First-principles data

With r²SCAN+SOC, we obtain for In₃AuZr₄ (P4/mmm) a D(E) averaged from about 0.2 eV below to about 0.2 eV above EF of 0.610 states/eV per atom.

Calculations on Ag4NiIn3 (P2/m) with PET-OMat-S (machine-learned potential) (remark: without LO-TO splitting) yield a highest phonon wavenumber at q = 0 (without LO–TO splitting) of 183 1/cm.

Calculations on C3H6N8 (P-1) (+2% biaxial strain in the (001) plane) with HSE06+D3(BJ) (remark: doubtful) yield an average electron effective mass of 4.17 m_0.

Calculations on AuPt₃Hf₄ (Pm) with r2SCAN meta-GGA yield a unit cell dimension a of 5.462 Å, a lattice parameter b of 4.297 Å, a c of 6.807 Å, a theoretical density of 16.38 g/cm3, a mean NN distance of 2.752 Å and a β (conventional cell) of 108.3 deg.

With GGA-PBEsol, we obtain for Zn₄MgSe₄Te (R3m) an E_f of -0.7 eV atom⁻¹.

With GGA-PBEsol, we obtain for AgCoLa₂ (P2₁/m) a D(E) averaged from about 0.2 eV below to about 0.2 eV above EF of 0.751 states/eV per atom.

With r2SCAN meta-GGA, we obtain for BiInS₂ (R3̄m) (+0.8% isotropic strain within the (0001) plane) a unit cell dimension a of 3.783 Å, a c of 25.29 Å, a theoretical density of 6.166 g/cm3, a mean NN distance of 2.656 Å, a shortest Bi nearest-neighbour distance of 2.771 Å and a distance from Bi to its farthest first-shell neighbor of 2.771 Å.

With r2SCAN meta-GGA, we obtain for In₅Cu₃Co₂ (P3m1) a volume of 18 Å³/atom.

Calculations on Rh₂GeAs (Pmc2₁) with GGA-PBEsol yield an E_f of -0.6 eV atom⁻¹.

Calculations on BiScO₃ (Cc) (2.5 GPa) with GGA-PBEsol yield a unit cell dimension a of 9.742 Å, a lattice parameter b of 5.706 Å, a c of 9.959 Å, a theoretical density of 7.627 g/cm3, a mean NN distance of 2.096 Å and a shortest Sc nearest-neighbour distance of 2.063 Å.

Calculations on C6Br6 (P21/c) with rVV10 yield a volume of 21 Å³/atom.

With WC, we obtain for Al₃GaTlO₈ (Cm) (remark: doubtful: the average over energy may be far from the value at the Fermi level itself, and can even change the other way) a D(E) averaged from about 0.4 eV below to about 0.4 eV above EF of 0.434 states/eV per atom.

Calculations on Sc4RuCu2Zn (R-3m) with MACE-MPA-0 (machine-learned potential) yield an E_f of -0.4 eV atom⁻¹.

With HSE12s, we obtain for In₃Cu₁₂Fe (P4/mmm) (remark: doubtful: the run may have ended in a false, metastable or unconverged electronic or spin state) a D(E) averaged from about 0.4 eV below to about 0.4 eV above EF of 0.252 states/eV per atom, a degree of spin polarisation around EF of -11.55 % and a largest atomic spin magnetic moment of 3.184 μ_B.

Calculations on CuZn₃Ru₄V₄ (I4mm) with SevenNet-0 (machine-learned potential) yield a volume of 13 Å³/atom.

Calculations on Pt₆Hf₂C (Fm3̄m) (in the Hf₂Rh₆C lattice) with WC yield a D(E) averaged from about 0.2 eV below to about 0.2 eV above EF of 0.706 states/eV per atom.